DFT results

Ta3Nb4Ru7 (P4mm)
functional: DFT-PBE
volume: 16.1 Å³ per atom

MnCdTe2 (Cm, monoclinic), uniaxial [100] strain of +3%
functional: SevenNet-l3i5 (machine-learned potential)
volume: 34.4 Å³ per atom